{"formula": "Ir3 La8", "sg": "R-3", "xc": "MACE-MPA-0 (machine-learned potential)", "remark": "without LO-TO splitting", "highest optical phonon frequency at Γ [cm-1]": 121}
{"formula": "Au1 Ni1 Pd2", "sg": "R-3m", "xc": "MACE-MPA-0 (machine-learned potential)", "remark": "without LO-TO splitting", "highest optical phonon frequency at Γ [cm-1]": 237}
{"formula": "Ag2 V3", "sg": "I4/mmm", "xc": "DFT (PBEsol)", "remark": "without LO-TO splitting", "highest optical phonon frequency at Γ [cm-1]": 309}
{"formula": "Ni7 Rh3", "sg": "C2/m", "xc": "MACE-MPA-0 (machine-learned potential)", "remark": "without LO-TO splitting", "highest optical phonon frequency at Γ [cm-1]": 231}
{"formula": "Ge1 Pd1 Pt1", "sg": "I-4m2", "xc": "PET-MAD-S 1.6 (machine-learned potential)", "remark": "without LO-TO splitting", "highest optical phonon frequency at Γ [cm-1]": 221}
{"formula": "Ag1 Co1 Cu2", "sg": "R3m", "xc": "PET-OMat-S (machine-learned potential)", "remark": "without LO-TO splitting", "highest optical phonon frequency at Γ [cm-1]": 246}
{"formula": "P4 Sb1 Y5", "sg": "R-3m", "xc": "PET-OMat-S (machine-learned potential)", "remark": "without LO-TO splitting", "highest optical phonon frequency at Γ [cm-1]": 297}
{"formula": "HfZr5In4", "sg": "P4/mmm", "xc": "DFT (PBEsol)", "remark": "without LO-TO splitting", "highest optical phonon frequency at Γ [cm-1]": 191}
{"formula": "Bi2 O7 Si2", "sg": "C2/m", "xc": "DFT (PBEsol)", "remark": "without LO-TO splitting", "highest optical phonon frequency at Γ [cm-1]": 1030}
{"formula": "Al1 Ga2 La4", "sg": "R-3m", "xc": "DFT (PBEsol)", "remark": "without LO-TO splitting", "highest optical phonon frequency at Γ [cm-1]": 206}
{"formula": "Mn2 Ti1 V6", "sg": "C2/m", "xc": "DFT (PBEsol)", "remark": "without LO-TO splitting", "highest optical phonon frequency at Γ [cm-1]": 328}
{"formula": "Ca1 Co1 Ni1 Si2", "sg": "I-4m2", "xc": "PET-OMat-S (machine-learned potential)", "remark": "without LO-TO splitting", "highest optical phonon frequency at Γ [cm-1]": 360}
{"formula": "C1 Cr1 Mn2", "sg": "Cmcm", "xc": "r2SCAN meta-GGA", "remark": "without LO-TO splitting", "highest optical phonon frequency at Γ [cm-1]": 662}
{"formula": "Rh2Pt7", "sg": "P-31m", "xc": "DFT (PBEsol)", "remark": "without LO-TO splitting", "highest optical phonon frequency at Γ [cm-1]": 200}
{"formula": "C2 K1 Na1", "sg": "Pnma", "xc": "DFT (PBEsol)", "remark": "without LO-TO splitting", "highest optical phonon frequency at Γ [cm-1]": 1854}
{"formula": "La2Pd6Zn", "sg": "P-3m1", "xc": "PET-OMAD-S (machine-learned potential)", "remark": "without LO-TO splitting", "highest optical phonon frequency at Γ [cm-1]": 248}
{"formula": "Br2 K2 O1 Rb2", "sg": "I4/mmm", "xc": "MACE-MPA-0 (machine-learned potential)", "remark": "without LO-TO splitting", "highest optical phonon frequency at Γ [cm-1]": 276}
{"formula": "Ag2 Cu4 Pt1", "sg": "R3m", "xc": "DFT (PBEsol)", "remark": "without LO-TO splitting", "highest optical phonon frequency at Γ [cm-1]": 254}
{"formula": "Ag2 S2 Sr1", "sg": "P-3m1", "xc": "PET-MAD-S 1.6 (machine-learned potential)", "remark": "without LO-TO splitting", "highest optical phonon frequency at Γ [cm-1]": 248}
{"formula": "Cu3 Pt2", "sg": "P42/m", "xc": "PET-OMAD-S (machine-learned potential)", "remark": "without LO-TO splitting", "highest optical phonon frequency at Γ [cm-1]": 227}
{"formula": "N1 Ni1 Si1 Y1", "sg": "P4/nmm", "xc": "DFT (PBEsol)", "remark": "without LO-TO splitting", "highest optical phonon frequency at Γ [cm-1]": 820}
{"formula": "Ir1 Rh8", "sg": "I4/mmm", "xc": "PET-OMAD-S (machine-learned potential)", "remark": "without LO-TO splitting", "highest optical phonon frequency at Γ [cm-1]": 228}
{"formula": "Bi1 O6 Pb2 Ru1", "sg": "P21/c", "xc": "DFT (PBEsol)", "remark": "not the ground state; without LO-TO splitting", "highest optical phonon frequency at Γ [cm-1]": 623}
{"formula": "Ag1 Co1 Ru2", "sg": "P3m1", "xc": "DFT (PBEsol)", "remark": "without LO-TO splitting", "highest optical phonon frequency at Γ [cm-1]": 291}